Relaxed structures from a DFT study of Ga on Si's site at the C core of the Frank partial of vacancy type in SiC (P63mc)

They can include metastable forms and reference structures, such as a clean host or a free molecule. Learned potentials proposed many of the starting structures, and made any amorphous part.

The defect in the dipole's cell (C360GaSi359, charge -1), relaxed in r2SCAN:
720
Lattice="15.9459 -19.0004 0.0069 16.0182 19.0004 0.1043 0 0 12.3107" pbc="T T T"
Si 17.694 -13.537 0.039
C 17.71 -11.619 0.047
Si 15.937 -10.964 0.031
C 15.941 -9.071 0.038
C 14.216 -6.499 0.032
Si 3.496 0.322 0.018
C 3.549 2.271 0.032
Si 21.257 -10.861 0.069
C 21.256 -8.977 0.066
Si 19.476 -8.421 0.059
Si 24.802 -8.038 0.072
C 19.49 -6.536 0.069
Si 15.996 -5.931 0.054
Si 21.244 -5.858 0.076
C 16.054 -4.062 0.077
C 21.263 -3.993 0.09
Si 12.588 -3.365 0.053
Si 17.812 -3.435 0.092
C 17.892 -1.563 0.124
C 12.748 -1.538 0.105
Si 11.044 -0.912 0.106
Si 16.153 -0.938 0.117
Si 21.366 -0.91 0.14
C 11.04 0.884 0.144
C 16.124 0.928 0.144
Si 14.384 1.54 0.133
C 8.959 2.835 0.11
Si 5.355 3.005 0.071
C 14.283 3.401 0.118
C 19.483 3.424 0.138
Si 10.712 3.724 0.111
Si 21.238 3.993 0.139
Si 16.022 4.054 0.122
C 5.341 4.951 0.06
C 10.676 5.589 0.098
Si 7.098 5.763 0.082
C 16.002 5.928 0.107
C 21.266 5.852 0.105
Si 12.446 6.364 0.1
Si 17.763 6.575 0.107
C 7.12 7.67 0.074
C 12.464 8.245 0.089
C 17.766 8.468 0.091
Si 10.657 8.678 0.083
Si 15.99 9.08 0.089
C 10.665 10.561 0.07
Si 9.219 0.97 0.181
Si 19.536 1.554 0.196
C 21.271 0.919 0.287
Si 8.007 -5.261 1.443
C 8.061 -3.391 1.351
C 25.251 0.464 1.358
C 16.751 -16.741 1.54
C 13.221 -14.039 1.531
C 9.726 -11.109 1.525
Si 13.283 -10.829 1.549
C 7.948 -8.404 1.503
Si 11.524 -8.167 1.534
C 11.547 -6.293 1.536
C 6.185 -5.672 1.491
Si 9.872 -3.08 1.539
C 2.626 -2.899 1.489
Si 4.464 -2.272 1.48
Si 24.232 -1.103 1.543
Si 0.743 0.331 1.511
Si 27.173 0.53 1.505
C 18.595 -14.172 1.581
Si 15.019 -13.484 1.552
Si 20.377 -13.462 1.603
C 15.037 -11.567 1.566
C 20.388 -11.545 1.606
Si 18.597 -10.973 1.591
C 18.599 -9.079 1.594
C 13.275 -8.941 1.555
C 23.927 -8.741 1.611
Si 16.832 -8.45 1.582
Si 22.122 -8.294 1.608
C 16.857 -6.564 1.593
C 22.125 -6.428 1.613
Si 18.62 -5.931 1.608
Si 13.36 -5.849 1.569
Si 23.872 -5.707 1.606
C 18.662 -4.059 1.627
C 13.434 -4.001 1.595
C 23.85 -3.887 1.601
Si 15.208 -3.425 1.617
Si 20.408 -3.399 1.635
Si 25.502 -2.976 1.6
C 29.105 -2.936 1.587
C 4.32 -0.365 1.551
C 30.858 -0.304 1.592
C 6.294 2.506 1.607
C 27.35 2.519 1.588
Si 2.632 2.902 1.561
Si 29.172 3.026 1.614
Si 8.006 3.329 1.634
Si 23.866 3.8 1.583
C 8.023 5.235 1.626
C 23.923 5.643 1.596
C 13.361 5.831 1.642
C 18.633 5.934 1.649
Si 25.744 5.998 1.615
Si 9.765 6.095 1.633
Si 15.116 6.533 1.643
Si 20.408 6.513 1.642
C 9.795 7.98 1.624
Si 7.979 8.381 1.614
C 15.12 8.42 1.63
C 20.414 8.394 1.625
Si 23.989 8.715 1.613
Si 13.326 8.936 1.626
Si 18.655 9.087 1.627
C 13.32 10.837 1.612
C 18.647 10.986 1.616
Si 11.513 11.296 1.608
Si 22.209 11.42 1.61
Si 16.863 11.639 1.613
C 11.499 13.211 1.598
C 16.847 13.558 1.602
Si 13.221 14.086 1.595
Si 18.649 14.187 1.6
Si 14.965 16.756 1.589
C 15.308 -1.56 1.652
C 20.502 -1.54 1.672
C 10.08 -1.251 1.665
Si 13.582 -0.933 1.651
Si 18.744 -0.934 1.669
C 8.864 -0.24 1.739
C 13.565 0.912 1.673
C 18.695 0.93 1.722
Si 11.817 1.481 1.679
Si 16.956 1.562 1.687
C 11.663 3.299 1.653
C 16.887 3.438 1.664
C 22.081 3.362 1.683
Si 13.396 3.978 1.654
Si 18.632 4.059 1.671
Ga 6.109 0.476 1.89
Si 22.161 1.518 1.867
C 7.557 -0.777 2.034
Si 7.267 -2.552 2.85
Si 24.468 1.276 2.841
C 14.02 -16.69 3.049
Si 8.856 -7.87 3.04
C 8.861 -5.986 3.009
Si 5.343 -4.922 3.029
C 5.39 -2.96 3.004
Si 15.851 -16.09 3.076
C 15.897 -14.163 3.093
Si 17.695 -13.538 3.116
Si 12.371 -13.301 3.069
C 17.71 -11.619 3.125
C 12.38 -11.391 3.084
Si 15.937 -10.964 3.109
Si 21.257 -10.862 3.148
Si 10.634 -10.581 3.067
C 15.941 -9.071 3.115
C 21.256 -8.978 3.145
C 10.609 -8.698 3.068
Si 14.185 -8.374 3.1
Si 19.476 -8.421 3.137
Si 24.802 -8.038 3.15
C 14.216 -6.499 3.109
C 19.49 -6.536 3.147
C 24.805 -6.167 3.145
Si 15.996 -5.931 3.132
Si 10.687 -5.607 3.071
Si 26.526 -5.269 3.143
C 10.76 -3.752 3.092
Si 12.587 -3.364 3.134
Si 22.998 -3.313 3.139
C 26.494 -3.341 3.138
Si 28.156 -2.335 3.121
C 23.161 -1.417 3.112
C 1.644 -0.313 3.061
C 28.042 -0.272 3.07
Si 3.467 0.315 3.079
Si 29.937 0.356 3.123
C 3.547 2.27 3.103
Si 5.35 3.026 3.134
C 24.684 3.093 3.103
Si 26.531 3.322 3.133
C 5.341 4.956 3.147
Si 23.065 6.328 3.145
C 10.665 10.561 3.149
Si 14.177 11.551 3.149
C 14.15 13.492 3.137
C 19.548 13.525 3.141
Si 15.935 14.192 3.138
C 15.897 16.119 3.131
Si 17.724 16.759 3.136
Si 21.244 -5.858 3.154
C 16.055 -4.062 3.154
C 21.263 -3.993 3.168
Si 17.812 -3.436 3.169
C 17.893 -1.563 3.202
C 12.75 -1.537 3.193
Si 11.048 -0.914 3.204
Si 16.154 -0.938 3.195
Si 21.365 -0.91 3.218
C 11.039 0.883 3.229
C 16.127 0.928 3.22
Si 14.388 1.541 3.209
C 8.954 2.83 3.18
C 14.284 3.402 3.195
C 19.483 3.424 3.215
Si 10.715 3.724 3.188
Si 21.238 3.993 3.217
Si 16.022 4.055 3.2
C 26.591 5.242 3.154
C 10.675 5.589 3.175
Si 7.1 5.765 3.159
C 16.002 5.928 3.185
C 21.266 5.852 3.183
Si 12.447 6.364 3.178
Si 17.763 6.575 3.185
C 7.12 7.67 3.154
C 12.464 8.245 3.167
C 23.071 8.197 3.151
C 17.766 8.468 3.169
Si 10.657 8.678 3.161
Si 21.32 8.962 3.161
Si 15.99 9.08 3.167
C 21.31 10.85 3.152
C 15.977 10.983 3.155
Si 19.549 11.603 3.152
Si 9.222 0.973 3.282
Si 19.535 1.554 3.274
C 21.271 0.919 3.365
C 25.251 0.464 4.435
Si 8.006 -5.25 4.534
C 8.053 -3.372 4.468
Si 6.131 0.432 4.504
C 16.753 -16.74 4.619
C 13.22 -14.038 4.608
Si 15.018 -13.484 4.629
C 15.037 -11.567 4.643
C 9.726 -11.109 4.603
Si 13.283 -10.829 4.627
C 13.275 -8.941 4.633
C 7.948 -8.402 4.579
Si 11.524 -8.167 4.612
C 11.548 -6.294 4.613
Si 13.36 -5.849 4.647
C 6.186 -5.669 4.571
Si 9.862 -3.068 4.626
C 2.639 -2.883 4.566
Si 4.485 -2.269 4.566
Si 24.232 -1.103 4.621
C 4.381 -0.324 4.632
Si 0.746 0.333 4.596
Si 27.173 0.53 4.582
Si 2.634 2.901 4.638
C 18.595 -14.173 4.659
Si 20.377 -13.464 4.688
C 20.388 -11.547 4.687
Si 18.597 -10.974 4.669
C 18.599 -9.079 4.671
C 23.928 -8.742 4.689
Si 16.833 -8.45 4.66
Si 22.122 -8.294 4.686
C 16.857 -6.564 4.671
C 22.125 -6.428 4.691
Si 18.62 -5.931 4.686
Si 23.872 -5.707 4.684
C 18.662 -4.059 4.705
C 13.435 -4.003 4.673
C 23.85 -3.887 4.679
Si 15.209 -3.426 4.695
Si 20.408 -3.399 4.713
Si 25.502 -2.976 4.678
C 29.106 -2.935 4.665
C 15.314 -1.561 4.73
C 20.502 -1.54 4.749
C 10.034 -1.233 4.745
Si 13.59 -0.932 4.73
Si 18.744 -0.934 4.747
C 30.86 -0.303 4.673
C 13.573 0.913 4.748
C 6.278 2.414 4.689
C 27.35 2.519 4.666
Si 29.171 3.027 4.691
Si 8.006 3.306 4.716
C 11.664 3.302 4.73
C 16.887 3.438 4.742
Si 23.866 3.8 4.661
Si 13.397 3.979 4.732
Si 18.632 4.059 4.749
C 8.015 5.218 4.703
C 23.923 5.643 4.674
C 13.362 5.832 4.72
C 18.633 5.934 4.727
Si 25.744 5.998 4.693
Si 9.764 6.089 4.711
Si 15.117 6.533 4.721
Si 20.408 6.513 4.719
C 9.793 7.976 4.701
Si 7.979 8.38 4.692
C 15.12 8.42 4.708
C 20.414 8.395 4.703
Si 23.989 8.716 4.69
Si 13.326 8.937 4.704
Si 18.655 9.088 4.705
C 13.32 10.838 4.69
C 18.648 10.988 4.694
Si 11.513 11.296 4.686
Si 22.21 11.423 4.689
Si 16.865 11.642 4.691
C 11.499 13.212 4.676
C 16.852 13.564 4.679
Si 13.221 14.087 4.673
Si 18.657 14.194 4.679
Si 14.967 16.757 4.668
C 18.695 0.93 4.8
Si 11.829 1.485 4.759
Si 16.956 1.562 4.765
C 22.081 3.362 4.761
C 8.805 -0.183 4.851
Si 22.161 1.518 4.944
C 7.438 -0.7 5.131
Si 24.468 1.276 5.919
Si 7.246 -2.449 5.971
C 14.019 -16.689 6.127
Si 12.371 -13.301 6.147
Si 10.634 -10.582 6.145
C 10.61 -8.699 6.146
Si 8.858 -7.873 6.116
C 8.864 -5.993 6.086
Si 10.688 -5.606 6.147
Si 5.349 -4.913 6.11
C 5.386 -2.954 6.092
C 1.675 -0.306 6.137
C 28.041 -0.272 6.147
Si 15.851 -16.089 6.153
C 15.896 -14.163 6.17
Si 17.694 -13.538 6.193
C 17.709 -11.62 6.203
C 12.38 -11.392 6.161
Si 15.937 -10.964 6.187
Si 21.257 -10.862 6.225
C 15.941 -9.071 6.193
C 21.256 -8.978 6.222
Si 14.185 -8.374 6.177
Si 19.476 -8.422 6.214
Si 24.802 -8.038 6.227
C 14.216 -6.5 6.187
C 19.49 -6.537 6.224
C 24.805 -6.167 6.223
Si 15.996 -5.932 6.21
Si 21.244 -5.858 6.231
Si 26.526 -5.269 6.221
C 16.055 -4.063 6.232
C 21.263 -3.993 6.245
C 10.761 -3.75 6.166
Si 12.587 -3.363 6.209
Si 17.812 -3.436 6.247
Si 22.998 -3.313 6.216
C 26.494 -3.341 6.215
Si 28.156 -2.335 6.198
C 23.161 -1.417 6.19
Si 3.515 0.334 6.174
Si 29.935 0.357 6.2
C 3.55 2.272 6.185
Si 5.354 2.981 6.226
C 24.684 3.093 6.181
Si 26.531 3.322 6.21
C 5.347 4.93 6.222
C 26.591 5.242 6.231
Si 7.099 5.757 6.238
Si 23.066 6.328 6.222
C 7.12 7.665 6.23
C 12.464 8.246 6.245
C 23.071 8.197 6.227
C 17.766 8.469 6.247
Si 10.656 8.677 6.239
Si 21.32 8.962 6.238
Si 15.99 9.081 6.245
C 10.664 10.56 6.226
C 21.31 10.85 6.229
C 15.978 10.985 6.232
Si 14.178 11.552 6.227
Si 19.551 11.606 6.23
C 14.152 13.494 6.214
C 19.552 13.53 6.22
Si 15.938 14.195 6.216
C 15.902 16.123 6.208
Si 17.732 16.767 6.215
C 17.893 -1.563 6.28
C 12.749 -1.536 6.263
Si 11.045 -0.909 6.27
Si 16.155 -0.938 6.274
Si 21.365 -0.91 6.296
C 11.058 0.889 6.301
C 16.127 0.928 6.299
Si 9.245 0.988 6.349
Si 14.387 1.541 6.29
C 8.961 2.839 6.262
C 14.284 3.402 6.274
C 19.483 3.424 6.293
Si 10.716 3.727 6.267
Si 21.238 3.993 6.294
Si 16.022 4.055 6.278
C 10.676 5.59 6.253
C 16.002 5.928 6.263
C 21.266 5.852 6.26
Si 12.447 6.365 6.256
Si 17.764 6.576 6.262
C 21.271 0.919 6.442
Si 19.535 1.554 6.352
C 8.065 -3.406 7.538
C 25.251 0.464 7.513
C 6.188 -5.674 7.648
Si 8.012 -5.263 7.612
C 2.638 -2.879 7.646
Si 4.484 -2.266 7.643
C 16.752 -16.739 7.695
C 18.595 -14.172 7.736
C 13.22 -14.039 7.686
Si 15.018 -13.484 7.707
C 15.037 -11.567 7.721
C 9.726 -11.11 7.68
Si 18.597 -10.975 7.745
Si 13.283 -10.829 7.705
C 18.6 -9.08 7.749
C 13.275 -8.942 7.71
Si 16.833 -8.451 7.737
C 7.949 -8.405 7.656
Si 11.524 -8.168 7.689
C 16.857 -6.564 7.748
C 11.548 -6.293 7.69
Si 13.36 -5.849 7.724
C 13.434 -4.002 7.75
Si 9.864 -3.075 7.7
C 29.106 -2.935 7.742
Si 24.232 -1.102 7.698
C 4.407 -0.313 7.718
C 30.861 -0.303 7.746
Si 0.746 0.334 7.665
Si 27.173 0.53 7.66
C 27.35 2.519 7.743
Si 2.631 2.904 7.718
Si 23.866 3.8 7.738
Si 13.221 14.087 7.75
Si 14.967 16.758 7.744
Si 20.377 -13.468 7.758
C 20.389 -11.55 7.76
C 23.927 -8.743 7.766
Si 22.123 -8.294 7.763
C 22.125 -6.428 7.769
Si 18.62 -5.931 7.764
Si 23.872 -5.707 7.762
C 18.662 -4.059 7.783
C 23.85 -3.887 7.757
Si 15.209 -3.426 7.772
Si 20.408 -3.4 7.79
Si 25.502 -2.975 7.755
C 15.309 -1.56 7.808
C 20.503 -1.54 7.827
C 10.053 -1.238 7.811
Si 13.582 -0.932 7.807
Si 18.745 -0.934 7.825
C 13.571 0.913 7.83
Si 11.825 1.483 7.839
Si 16.957 1.562 7.843
C 6.286 2.407 7.771
Si 29.171 3.027 7.769
Si 8.009 3.309 7.797
C 11.664 3.301 7.81
C 16.887 3.438 7.82
C 22.08 3.362 7.838
Si 13.396 3.978 7.81
Si 18.632 4.059 7.827
C 8.015 5.22 7.782
C 23.922 5.643 7.751
C 13.361 5.831 7.797
C 18.633 5.934 7.804
Si 25.744 5.998 7.77
Si 9.764 6.089 7.79
Si 15.117 6.533 7.799
Si 20.408 6.513 7.797
C 9.793 7.976 7.779
Si 7.979 8.379 7.769
C 15.12 8.421 7.786
C 20.414 8.394 7.78
Si 23.989 8.715 7.767
Si 13.326 8.937 7.781
Si 18.656 9.088 7.782
C 13.321 10.838 7.767
C 18.649 10.988 7.771
Si 11.513 11.296 7.763
Si 22.21 11.421 7.766
Si 16.866 11.642 7.768
C 11.499 13.212 7.753
C 16.852 13.565 7.757
Si 18.658 14.196 7.758
C 7.471 -0.77 7.932
C 8.832 -0.192 7.863
C 18.695 0.93 7.878
Si 22.161 1.518 8.022
Si 6.115 0.472 8.157
Si 7.258 -2.488 9.009
Si 24.468 1.276 8.997
C 14.019 -16.689 9.204
Si 15.851 -16.089 9.232
C 15.896 -14.163 9.248
Si 12.372 -13.302 9.224
C 12.38 -11.392 9.239
Si 10.635 -10.583 9.222
C 10.611 -8.702 9.223
Si 8.859 -7.879 9.195
C 8.868 -6.004 9.165
Si 10.688 -5.608 9.225
Si 5.348 -4.918 9.184
C 10.763 -3.752 9.245
C 5.385 -2.962 9.161
C 1.649 -0.31 9.209
C 28.042 -0.272 9.224
Si 3.466 0.324 9.248
Si 17.694 -13.538 9.272
C 17.71 -11.619 9.28
Si 15.937 -10.964 9.264
Si 21.257 -10.862 9.302
C 15.941 -9.071 9.271
C 21.256 -8.978 9.299
Si 14.186 -8.374 9.255
Si 19.476 -8.422 9.292
Si 24.802 -8.038 9.305
C 14.216 -6.5 9.264
C 19.49 -6.536 9.302
C 24.805 -6.167 9.3
Si 15.996 -5.932 9.287
Si 21.244 -5.858 9.309
Si 26.526 -5.269 9.298
C 16.055 -4.063 9.309
C 21.263 -3.993 9.323
Si 12.586 -3.364 9.287
Si 17.812 -3.436 9.325
Si 22.998 -3.313 9.294
C 26.494 -3.341 9.293
Si 28.156 -2.335 9.276
C 12.742 -1.536 9.343
C 23.161 -1.417 9.268
Si 29.936 0.357 9.276
C 3.544 2.273 9.263
C 8.955 2.831 9.34
Si 5.347 3.015 9.307
C 24.684 3.093 9.258
Si 26.531 3.322 9.288
Si 10.712 3.723 9.346
C 5.343 4.946 9.297
C 26.591 5.242 9.309
C 10.674 5.588 9.331
Si 7.101 5.761 9.317
C 16.002 5.928 9.34
C 21.266 5.852 9.338
Si 23.065 6.327 9.3
Si 12.446 6.364 9.334
Si 17.763 6.575 9.34
C 7.12 7.667 9.308
C 12.464 8.245 9.322
C 23.071 8.197 9.305
C 17.766 8.468 9.324
Si 10.656 8.677 9.317
Si 21.32 8.961 9.315
Si 15.99 9.081 9.322
C 10.664 10.56 9.303
C 21.309 10.848 9.306
C 15.977 10.984 9.309
Si 14.178 11.552 9.304
Si 19.55 11.604 9.308
C 14.151 13.493 9.291
C 19.55 13.526 9.297
Si 15.935 14.193 9.294
C 15.897 16.12 9.285
Si 17.723 16.762 9.292
C 17.893 -1.563 9.357
Si 11.035 -0.914 9.35
Si 16.154 -0.938 9.35
Si 21.365 -0.91 9.374
C 11.035 0.883 9.379
C 16.127 0.928 9.377
Si 9.213 0.964 9.413
Si 14.388 1.541 9.367
Si 19.535 1.554 9.43
C 14.284 3.402 9.351
C 19.483 3.424 9.371
Si 21.238 3.993 9.372
Si 16.022 4.055 9.355
C 21.271 0.919 9.52
C 8.064 -3.413 10.598
Si 6.11 0.433 10.571
C 25.251 0.464 10.591
C 7.948 -8.407 10.735
C 6.187 -5.676 10.725
Si 8.012 -5.272 10.682
C 2.63 -2.887 10.721
Si 4.471 -2.271 10.716
Si 0.742 0.332 10.749
Si 27.173 0.53 10.737
C 16.751 -16.74 10.774
C 18.594 -14.171 10.814
C 13.221 -14.039 10.763
Si 15.018 -13.484 10.785
Si 20.375 -13.461 10.84
C 15.037 -11.568 10.798
C 20.387 -11.544 10.837
C 9.726 -11.11 10.758
Si 18.597 -10.973 10.823
Si 13.283 -10.829 10.782
C 18.599 -9.078 10.826
C 13.275 -8.942 10.788
C 23.928 -8.741 10.844
Si 16.832 -8.45 10.815
Si 22.122 -8.294 10.841
Si 11.525 -8.169 10.766
C 16.857 -6.564 10.826
C 22.125 -6.428 10.846
C 11.549 -6.295 10.768
Si 18.62 -5.931 10.841
Si 13.361 -5.85 10.802
Si 23.872 -5.707 10.839
C 13.436 -4.003 10.827
C 23.85 -3.887 10.834
Si 15.209 -3.426 10.849
Si 9.862 -3.077 10.776
Si 25.502 -2.976 10.833
C 29.105 -2.935 10.82
Si 24.232 -1.103 10.776
C 4.364 -0.329 10.787
C 30.857 -0.303 10.824
C 27.35 2.519 10.821
Si 2.632 2.902 10.801
Si 29.171 3.026 10.847
Si 23.866 3.8 10.816
C 23.922 5.643 10.829
Si 25.744 5.997 10.848
Si 7.979 8.38 10.847
Si 23.989 8.713 10.846
C 13.32 10.837 10.845
C 18.648 10.986 10.848
Si 11.513 11.296 10.84
Si 22.209 11.418 10.843
Si 16.864 11.64 10.846
C 11.499 13.211 10.831
C 16.849 13.561 10.835
Si 13.221 14.087 10.827
Si 18.653 14.191 10.834
Si 14.965 16.756 10.823
C 18.662 -4.059 10.86
Si 20.408 -3.399 10.868
C 15.31 -1.561 10.884
C 20.502 -1.54 10.905
C 10.029 -1.24 10.895
Si 13.585 -0.933 10.881
Si 18.744 -0.934 10.903
C 13.566 0.913 10.904
Si 11.818 1.482 10.912
Si 16.956 1.562 10.921
C 6.274 2.422 10.856
Si 8.002 3.304 10.875
C 11.663 3.3 10.886
C 16.887 3.438 10.898
C 22.081 3.362 10.916
Si 13.395 3.978 10.887
Si 18.632 4.059 10.905
C 8.016 5.22 10.86
C 13.361 5.831 10.875
C 18.633 5.934 10.882
Si 9.763 6.089 10.868
Si 15.116 6.533 10.876
Si 20.408 6.513 10.875
C 9.793 7.976 10.857
C 15.12 8.42 10.863
C 20.414 8.394 10.858
Si 13.326 8.936 10.859
Si 18.655 9.087 10.86
C 8.79 -0.198 10.975
C 18.695 0.93 10.956
Si 22.161 1.518 11.1
C 7.412 -0.769 11.151
Si 7.228 -2.494 12.025
Si 24.469 1.276 12.074
C 8.866 -6 12.241
C 5.374 -2.969 12.234
C 14.019 -16.69 12.282
Si 15.85 -16.09 12.31
C 15.896 -14.163 12.326
Si 12.372 -13.302 12.302
C 12.38 -11.392 12.317
Si 10.635 -10.583 12.3
C 10.611 -8.701 12.301
Si 14.185 -8.374 12.333
Si 8.858 -7.878 12.272
Si 10.689 -5.611 12.301
Si 5.341 -4.922 12.259
C 10.764 -3.755 12.319
C 23.161 -1.417 12.345
C 1.656 -0.31 12.285
C 28.041 -0.272 12.303
C 24.684 3.092 12.336
C 24.805 -6.167 12.378
Si 26.526 -5.27 12.376
Si 22.998 -3.313 12.372
C 26.494 -3.341 12.371
Si 28.155 -2.335 12.354
Si 29.935 0.356 12.355
Si 26.531 3.322 12.366
C 26.591 5.242 12.387
Si 23.065 6.327 12.378
C 23.071 8.197 12.384
Si 21.32 8.961 12.393
C 21.309 10.848 12.385
C 15.977 10.982 12.386
Si 14.177 11.551 12.382
Si 19.548 11.602 12.385
C 14.15 13.492 12.369
C 19.546 13.522 12.374
Si 15.934 14.191 12.372
C 15.896 16.119 12.363
Si 17.724 16.762 12.371
